HSE predicts that Li$_4$NH (lithium nitride hydride) (I4$_1$/a, #88) has a calculated E$_g$ of 3.04 eV.